## orthorhombic FeIrSi8 (Cmmm)
DFT (PBEsol) results
θD^el: 483.6 K

## tetragonal In2GeF4 (I4/mmm)
DFT (LDA) results
θD^el: 252.8 K